Calculations on Zr on Mo's site at the 1/2⟨111⟩ screw dislocation in Mo (Im-3m) (Burgers vector 1/2⟨111⟩, line along ⟨111⟩, one defect per 8.1 Å of line) with DFT (PBEsol) yield a nearest-neighbor distance of Zr in the bulk of 2.76 Å and a q_Löwdin(Zr), bulk of -0.11 e.